crystal	symmetry	theory	remark	result
TiVRhGa	F-43m, no. 216	PBEsol	-	second-order elastic constant C12 138.4 GPa; second-order elastic constant C44 116.3 GPa; largest on-site spin moment 2.214 μ_B; VRH Poisson's ratio 0.283; polycrystalline longitudinal elastic wave velocity vl 6.164 km s⁻¹; transverse acoustic velocity vT in polycrystalline form 3.389 km s⁻¹
MoCo2Pt	I-4m2, no. 119	PBEsol	-	second-order elastic constant C12 236.8 GPa; second-order elastic constant C13 210.3 GPa; second-order elastic constant C33 448.2 GPa; second-order elastic constant C44 157.9 GPa; largest on-site spin moment 1.065 μ_B; VRH Poisson's ratio 0.299
Mn2CoAl	P4mm, no. 99	PBEsol	doubtful	second-order elastic constant C12 130.5 GPa; second-order elastic constant C13 133.6 GPa; second-order elastic constant C33 305.8 GPa; second-order elastic constant C44 153.1 GPa; largest on-site spin moment 2.096 μ_B; VRH Poisson's ratio 0.234
FePt2Zn	P4/mmm, no. 123	PBEsol	-	second-order elastic constant C12 104.5 GPa; second-order elastic constant C13 176.3 GPa; second-order elastic constant C33 280.5 GPa; second-order elastic constant C44 105.7 GPa; largest on-site spin moment 2.998 μ_B; VRH Poisson's ratio 0.319
MnCoPtAl	F-43m, no. 216	PBEsol	-	second-order elastic constant C12 172.8 GPa; second-order elastic constant C44 126.3 GPa; largest on-site spin moment 3.360 μ_B; VRH Poisson's ratio 0.318; polycrystalline longitudinal elastic wave velocity vl 5.404 km s⁻¹; transverse acoustic velocity vT in polycrystalline form 2.791 km s⁻¹
CoNiCu2	P3m1	r²SCAN	-	second-order elastic constant C12 157.3 GPa; second-order elastic constant C13 98.55 GPa; second-order elastic constant C33 327.7 GPa; second-order elastic constant C44 50.86 GPa; largest on-site spin moment 1.970 μ_B; VRH Poisson's ratio 0.325
VMnFeAl	F-43m, no. 216	PBEsol	-	second-order elastic constant C12 152.0 GPa; second-order elastic constant C44 138.8 GPa; largest on-site spin moment 0.805 μ_B; VRH Poisson's ratio 0.264; polycrystalline longitudinal elastic wave velocity vl 7.600 km s⁻¹; transverse acoustic velocity vT in polycrystalline form 4.306 km s⁻¹
WFe2Ni	I-4m2, no. 119	PBEsol	-	second-order elastic constant C12 218.2 GPa; second-order elastic constant C13 218.2 GPa; second-order elastic constant C33 373.4 GPa; second-order elastic constant C44 170.4 GPa; largest on-site spin moment 1.786 μ_B; VRH Poisson's ratio 0.303
Co3Ni	R-3m, no. 166	PBEsol	-	second-order elastic constant C12 162.3 GPa; second-order elastic constant C13 125.6 GPa; second-order elastic constant C33 462.5 GPa; second-order elastic constant C44 104.1 GPa; largest on-site spin moment 1.645 μ_B; VRH Poisson's ratio 0.284